| Formula | Case | Method | Remark | Result |
|---|---|---|---|---|
| the aqueous cleavage of the Hf-O bond of Hf(OH)2F-OHf(OH)3 (a cluster model of HfO2) by H3PO4 | 3 further explicit waters, etchant at 1 mol/L, a path on which the metal first binds the new group | LC-ωPBE-D3(BJ)/SMD//B3LYP-D4 | this method missed its lab check; the metal has fewer neighbors than in many solids, so may react far more easily than its film; the metal may hold too few waters; ωB97M-V's barriers on metals are below measured ones; forms with a further bridge, which can be much lower, were left out | ΔG‡(25 °C, largest rise from reactants or any earlier minimum) 46.6 kJ mol⁻¹; lg(k/s⁻¹) per bond from Eyring theory at 25 °C and c(etchant) = 1 mol/L 4.6 |
| splitting of Ga(OH)2(H2O)-NHGa(OH)2(H2O) (model cluster for GaN) at its Ga–N bond by the HF2⁻ anion together with the NH4⁺ cation in aqueous medium | 3 further explicit waters, etchant at 1 mol/L, its parts already together, an alternative to the lowest path found, a path on which the metal first binds the new group | PBE0-D3(BJ)/SMD//B3LYP-D4 | this method missed its lab check; the metal has fewer neighbors than in many solids, so may react far more easily than its film; the metal may hold too few waters; ωB97M-V's barriers on metals are below measured ones; forms with a further bridge, which can be much lower, were left out | ΔG‡(25 °C, largest rise from reactants or any earlier minimum) 64.3 kJ mol⁻¹ |
| aqueous-phase scission of the Si-C linkage by NH2O⁻ in the Si(OSiH3)2(OH)-CH3 cluster representing an organosilicate low-κ dielectric | 3 further explicit waters, etchant at 1 mol/L, associative path | LC-ωPBE-D3(BJ)/SMD//B3LYP-D4 | this method missed its lab check; B3LYP-D4 and ωB97M-V disagree, so the saddle may be misplaced | ΔG‡(25 °C, largest rise from reactants or any earlier minimum) 151.8 kJ mol⁻¹; lg(k/s⁻¹) per bond from Eyring theory at 25 °C and c(etchant) = 1 mol/L -13.8 |